Calculated properties

With r²SCAN+rVV10, we obtain for a free-standing (01-11) film of 6 cation layers cut from hexagonal (P-3m1) La2O3 (Miller indices referred to a 3.9 × 3.9 × 6.1 Å cell, 2×1 surface cell, 3 HCl adsorbed per 55 Å² cell on each surface) (remark: not checked against measurements; sensitive to the arrangement of H) a mean bond length of Cl bound to 2 cations (at the face with the lower vacuum level) of 2.93 Å, a mean Bader charge of Cl bound to 2 cations (at the face with the lower vacuum level) of -0.73 e, a mean bond length of Cl bound to 3 cations (at the face with the lower vacuum level) of 2.92 Å, a mean Bader charge of Cl bound to 3 cations (at the face with the lower vacuum level) of -0.73 e, a mean bond length of O bound to 3 cations (at the face with the lower vacuum level) of 2.24 Å and a mean Bader charge of O bound to 3 cations (at the face with the lower vacuum level) of -1.30 e. Calculations on a Pca2_1 HfO2 (001) slab in vacuum (6 cation layers) (1 HCl added per 26 Å² cell on each of the two surfaces, polar c axis, (+) and (−) faces those of the as-cut slab) with r²SCAN+rVV10 (remark: not checked against measurements; the film left that phase as it relaxed, and what it became depends on the search) yield a mean bond length of Cl bound to 2 cations (at the polarization's positive face) of 2.61 Å, a mean Bader charge of Cl bound to 2 cations (at the polarization's positive face) of -0.66 e, a mean bond length of O bound to 2 cations (at the polarization's positive face) of 1.98 Å, a mean Bader charge of O bound to 2 cations (at the polarization's positive face) of -1.22 e, a mean bond length of O bound to 3 cations (at the polarization's positive face) of 2.08 Å and a mean Bader charge of O bound to 3 cations (at the polarization's positive face) of -1.29 e. With r²SCAN+rVV10, we obtain for a slab model of the tetragonal Hf0.5Zr0.5O2 (110) surface (P42/nmc, free-standing, 6 cation layers) (1 O replaced (2 Cl for each) per 26 Å² surface cell per side, layer-by-layer Hf/Zr ordering, indices of the 3.6 × 3.6 × 5.2 Å bulk cell) (remark: not checked against measurements; the film left that phase as it relaxed, and what it became depends on the search) a mean bond length of Cl bound to 2 cations (at the surface) of 2.61 Å, a mean Bader charge of Cl bound to 2 cations (at the surface) of -0.64 e, a mean bond length of O bound to 2 cations (at the surface) of 1.91 Å, a mean Bader charge of O bound to 2 cations (at the surface) of -1.15 e, a mean bond length of O bound to 4 cations (at the surface) of 2.17 Å and a mean Bader charge of O bound to 4 cations (at the surface) of -1.35 e. With r²SCAN+rVV10, we obtain for a free-standing (10-10) film of 6 cation layers cut from wurtzite (P63mc) ZnO (2×1 cell, with 1 × (O replaced by 2 Cl) on each face per 34 Å² cell) (remark: not checked against measurements) a mean bond length of Cl bound to 2 cations (at the surface) of 2.34 Å, a mean Bader charge of Cl bound to 2 cations (at the surface) of -0.59 e, a mean bond length of Cl bound to 3 cations (at the surface) of 2.38 Å, a mean Bader charge of Cl bound to 3 cations (at the surface) of -0.61 e, a mean bond length of O bound to 3 cations (at the surface) of 1.87 Å and a mean Bader charge of O bound to 3 cations (at the surface) of -1.23 e. Calculations on a free-standing (010) slab of monoclinic (P21/c) ZrO2 with 6 cation layers (Cl substituted for O at 2 Cl per O, 1 O replaced per 27 Å² on each face) with r²SCAN+rVV10 (remark: not checked against measurements) yield a mean bond length of Cl bound to 2 cations (at the surface) of 2.58 Å, a mean Bader charge of Cl bound to 2 cations (at the surface) of -0.64 e, a mean bond length of O bound to 2 cations (at the surface) of 1.93 Å, a mean Bader charge of O bound to 2 cations (at the surface) of -1.15 e, a mean bond length of O bound to 3 cations (at the surface) of 2.09 Å and a mean Bader charge of O bound to 3 cations (at the surface) of -1.31 e.